Computed values

## WRuAl₂ [Cmcm, no. 63]
HSE06 results
V/N: 14.3 Å³ per atom

## NbZn₂Mg [P4/mmm, no. 123]
SevenNet-l3i5 (machine-learned potential) results
polycrystalline shear modulus in the Voigt-Reuss-Hill approximation: 38.56 GPa
Young's modulus (Voigt–Reuss–Hill average): 102.7 GPa
c11: 143.1 GPa
c12: 58.91 GPa
c13: 97.71 GPa
c33: 130.6 GPa